A surface Hf atom (bonded to 6 O, and to N of the adsorbate; 1.1 Å below the adsorbate-free surface's top heavy atom) beside intact adsorbed SiMe3(NHSiMe3) on clean m-HfO2(-111) (surface coverage 0.76 nm⁻²) was studied in r2SCAN on r2SCAN+rVV10 geometries (remark: at best metastable, as a reacted form is lower), where its Bader effective charge of hafnium in the ground state equals 2.65 e and its Bader charge on Hf in the core-hole state, including the charge of the hole equals 2.77 e.